amorphous MoO3 with 4.1 OH per nm² (a model of molybdenum's native oxide), reaction SiMe2(NMe2)2 → SiMe2(NMe2)* + NMe2* (SiMe2(NMe2)2 = bis(dimethylamino)dimethylsilane), 1.46 nm² cell by r2SCAN+rVV10 (remark: not checked against measurements; one patch of a glass that a learned potential made) -> ΔE_rxn (separated reactants → adsorbed products) -1.52 eV
clean (110) surface of tungsten, reaction Si2Cl6 → Si(SiCl3)Cl2* + Cl* at a full inhibitor layer of butanethiol (bound by BuSH → C4H9* + S* + ½ H2; 2.7 per nm²), A = 1.48 nm² per cell by rev-vdW-DF2//r2SCAN+rVV10 (remark: not checked against measurements) -> ΔE_rxn (separated reactants → adsorbed products) -0.24 eV
the reaction RhCl(PF3)* → RhCl* + PF3* on Rh(211) by RPBE//rev-vdW-DF2 (remark: this method puts whole depositions too far uphill) -> reaction energy with each species adsorbed separately -0.29 eV
BCl2(a) → BCl(a) + Cl(a) on the Mo(110) facet by rev-vdW-DF2 (remark: not checked against measurements) -> reaction energy with each species adsorbed separately -1.14 eV
clean (111) surface of copper, reaction [C2H3O2]* + Hf(MeCp)2Me(OMe) → Me* + [C2H3O2]Hf(MeCp)2(OMe)* (Hf(MeCp)2Me(OMe) = methoxo(methyl)bis(methylcyclopentadienyl)hafnium) at a full inhibitor layer of acetic acid (bound by AcOH → C2H3O2* + ½ H2; 6.7 per nm²), less one molecule per cell,, A = 1.48 nm² per cell by optB88-vdW//r2SCAN+rVV10 (remark: not checked against measurements) -> ΔE_rxn (separated reactants → adsorbed products) -1.14 eV
reaction SiH3* → SiH2* + H* on Si-terminated ZrSi2(021) (axes c < a < b) by optB88-vdW//rev-vdW-DF2 (remark: not checked against measurements) -> reaction energy with each species adsorbed separately -0.17 eV
the reaction RuOF2* → RuF2* + O* on Ru(0001) by rev-vdW-DF2 (remark: this method puts whole depositions too far uphill) -> reaction energy with each species adsorbed separately -0.57 eV
Cl-covered Ge(001)-2×1, reaction C (second layer) + Ge (top layer) → C (top layer) + Ge (second layer) (direct exchange between the top two layers; the two bonded atoms swap places directly, with no adatom or vacancy to help), 2.56 nm² cell by r2SCAN+rVV10 (remark: not checked against measurements) -> reaction energy ΔE 0.61 eV
the reaction Mo((CH3)3CN)2(HN(CH3)2)(NH2)* → Mo((CH3)3CN)2(NH2)* + HN(CH3)2* on Mo/N-terminated β-Mo2N(001) by r2SCAN+rVV10//rev-vdW-DF2 (remark: this method puts whole depositions too far uphill; the program warned about an electronic state) -> reaction energy with each species adsorbed separately -0.61 eV
amorphous hydrogenated silicon carbide (a-SiC:H) containing 42 at.% hydrogen (Si40C44H60 model), reaction Si-H + HF → Si-F + H2 of one molecule with one Si-H bond, one site selected for low final-state energy, d(Si–H) = 1.5 Å, attacked Si with 1 H and 3 C neighbors, leaving H with 1 Si by rev-vdW-DF2 on r2SCAN+rVV10 geometries (remark: the same calculation in r2SCAN+rVV10 missed its lab check on reaction energies; the glass is a bond-switching model) -> overall reaction energy from the separated molecule and glass to the reacted glass and gaseous by-product (negative if exothermic) -1.44 eV
surface reaction AlH(CH3)2(ads) + TaI5(ads) → AlH(CH3)2I(ads) + TaI4(ads) on Al-terminated Al3Ta(110) by rev-vdW-DF2 (remark: this method puts whole depositions too far uphill) -> reaction energy with each species adsorbed separately -0.98 eV
amorphous Si3N4 with surface densities of 4.3 NH2 and 4.3 NH per nm², reaction N-H* + hexyne → N-(hexyne·H)* (hexyne = 3-hexyne), A = 1.16 nm² per cell by ωB97M-V//r2SCAN+rVV10 (remark: not checked against measurements; its edge-sharing tetrahedra may be unusually reactive; one patch of a glass that a learned potential made; the slab has a lower form) -> ΔE_rxn (separated reactants → adsorbed products) -1.47 eV
2×1-reconstructed Si(001), otherwise H-terminated, reaction GaCl3(g) → GaCl2* + Cl* (dissociative adsorption; GaCl2 goes to the Ge atom and Cl to the Si atom) at the two atoms of one dimer (bare Si and bare Ge), A = 2.36 nm² per surface cell by RPBE//r2SCAN+rVV10 (remark: not checked against measurements) -> overall reaction energy, from the separated reactants to the product -1.70 eV
CH3CH(CH2)NC(CH3)NCH(CH3)CH3* + O* → CH3CH(CH)NC(CH3)NCH(CH3)CH3* + OH* on Co(0001) by r2SCAN+rVV10//rev-vdW-DF2 (remark: not checked against measurements) -> reaction energy with each species adsorbed separately 0.19 eV
the reaction SiH2I* → SiHI* + H* on Si-terminated Mo3Si(110) by r2SCAN+rVV10//rev-vdW-DF2 (remark: not checked against measurements) -> reaction energy with each species adsorbed separately -0.07 eV
SiBr2Cl* → SiBrCl* + Br* on the Si-terminated NbSi2(10-12) surface by r2SCAN+rVV10//rev-vdW-DF2 (remark: not checked against measurements) -> reaction energy with each species adsorbed separately -0.52 eV
SiO2(101) surface (α-cristobalite) bearing 4.9 OH/nm² as single silanols, reaction Hf-O-H* + Hf(NMe2)4 → Hf-O-Hf(NMe2)3* + HNMe2 (next cycle's ligand exchange; following O-H* + HfCl4 → O-HfCl3* + HCl and then O-HfCl3* + H2O → O-HfCl2(OH)* + HCl and then O-HfCl2(OH)* + H2O → O-HfCl(OH)2* + HCl and then O-HfCl(OH)2* + H2O → O-Hf(OH)3* + HCl; the grafted Hf is bonded to one O and one OH of the surface), A = 1.63 nm² per surface cell by rev-vdW-DF2//r2SCAN+rVV10 (remark: not checked against measurements; other bonds change too) -> energy of reaction between isolated reactants and isolated products -1.35 eV, reaction energy excluding product desorption (separated reactants to adsorbed products) -2.64 eV, E_des of the gaseous product 1.28 eV
CH3CH(CH2)NC(CH3)NCH(CH3)CH3* dissociation into CH3CH(CH3)NC(CH3)N* and CH3CHCH2* on the Al/Ni-terminated NiAl(110) surface by RPBE//rev-vdW-DF2 (remark: not checked against measurements) -> reaction energy with each species adsorbed separately -0.33 eV
adsorbate-free Si(001)-(2×1) strained biaxially by +1.5% in the surface plane, reaction As (second layer) + Si (top layer) → As (top layer) + Si (second layer) (direct exchange between the top two layers; the two bonded atoms swap places directly, with no adatom or vacancy to help), A = 2.44 nm² per surface cell by RPBE//r2SCAN+rVV10 (remark: not checked against measurements; a bare dimer is flat rather than buckled in some state; on this stretched face a flat dimer may be lower) -> reaction energy ΔE -0.68 eV
the reaction CH3C(O)CHC(C)O* → CH3C(O)CHCC* + O* on Si-terminated CoSi2(111) by RPBE//rev-vdW-DF2 (remark: not checked against measurements; the surface itself rearranges) -> reaction energy with each species adsorbed separately 0.29 eV
amorphous Al2O3 surface with an OH density of 7.2 nm⁻², reaction Mo(CO)6 → Mo(CO)5* + CO at a full inhibitor layer of butanoic acid (bound by nPrCOOH + OH* → C4H7O2* + H2O; 4.5 per nm²), less one molecule per cell,, A = 1.11 nm² per cell by ωB97M-V//r2SCAN+rVV10 (remark: not checked against measurements; one patch of a glass that a learned potential made; the reference layer relaxed to a lower form; the slab has a lower form) -> ΔE_rxn (separated reactants → adsorbed products) 0.66 eV, ΔE, separated reactants → separated products 0.66 eV
SiH2OC(CH3)(CHC(CH3)(O))* → acac* + SiH2* on Ni/Si-terminated NiSi(111), acac: acetylacetonate by r2SCAN+rVV10//rev-vdW-DF2 (remark: not checked against measurements) -> reaction energy with each species adsorbed separately -0.06 eV
the reaction CH2NHC* → CHNHC* + H* on Ir(111) by optB88-vdW//rev-vdW-DF2 (remark: not checked against measurements) -> reaction energy with each species adsorbed separately 0.15 eV
breakup of surface-bound Ti(CH3C(CH2)CH3)Cl3 into TiCl3 and CH3C(CH2)CH3 adsorbates on aluminum-terminated gamma-TiAl(110) by RPBE//rev-vdW-DF2 (remark: this method puts whole depositions too far uphill; may include the slab's own magnetism) -> reaction energy with each species adsorbed separately -0.50 eV
the reaction CpH* → (Cp)* + H* on Si-terminated TiSi(210) (axes b < c < a) by r2SCAN+rVV10//rev-vdW-DF2 (remark: not checked against measurements) -> reaction energy with each species adsorbed separately -0.67 eV
the reaction CH2C(CH2)NCCHN* → CH2C(CH2)NC* + HCN* on Ni-terminated δ-Ni2Si(100) (axes b < a < c) by optB88-vdW//rev-vdW-DF2 (remark: not checked against measurements) -> reaction energy with each species adsorbed separately 0.29 eV
the reaction CH3NCH* → CH2NCH* + H* on Hf/N-terminated HfN(100) by optB88-vdW//rev-vdW-DF2 (remark: not checked against measurements; the program warned about an electronic state) -> reaction energy with each species adsorbed separately 0.43 eV
a-Si4O5N2, reaction Si-O + H2O → Si-OH + H-O of one molecule with one Si-O bond, avg. over 3 typical bond sites by r2SCAN on r2SCAN+rVV10 geometries (remark: the same calculation in r2SCAN+rVV10 missed its lab check on reaction energies; a learned potential made the glass; at some sites the attacked bond doesn't fully break) -> energy change on reaction, starting from the free gas and the gas-free glass (negative when favoured) 1.13 eV
clean TiN(100) surface, reaction RuO4 → RuO3* + O* at a full inhibitor layer of ethanol (bound by EtOH → C2H5O* + ½ H2; 6.7 per nm²), A = 1.78 nm² per cell by rev-vdW-DF2//r2SCAN+rVV10 (remark: not checked against measurements; a surface atom is drawn up, over an unknown barrier) -> ΔE_rxn (separated reactants → adsorbed products) -2.62 eV
FSG dielectric (SiOF) with [F] = 7 at.% (Si36F8O68), reaction Si-O + NH3 → Si-NH2 + H-O of one molecule with one Si-O bond, site selected as typical, Si–O distance 1.62 Å, first shell of 4 O for the attacked Si and 2 Si for the leaving O, Si–O–Si = 141° by r2SCAN on r2SCAN+rVV10 geometries (remark: the same calculation in r2SCAN+rVV10 missed its lab check on reaction energies; the glass is a bond-switching model) -> energy change on reaction, starting from the free gas and the gas-free glass (negative when favoured) 0.96 eV
elementary step Ta(NH2)Br3* → Ta(NH)Br3* + H* on the N-terminated (10-11) surface of ε-phase TaN by RPBE//rev-vdW-DF2 (remark: this method puts whole depositions too far uphill) -> reaction energy with each species adsorbed separately -0.89 eV
bare GaN(10-10), etch step *NH2 + *NH → *N + NH3(g) (NH3 forming from NH2 and a neighbouring NH; once the site has reacted with 3 HCl), 0.99 nm² cell by r2SCAN+rVV10 (remark: not checked against measurements; may include halogens' moves to other cations; other bonds change too; the initial surface may have a lower form) -> reaction energy (to the separated products, at the best site found) 3.13 eV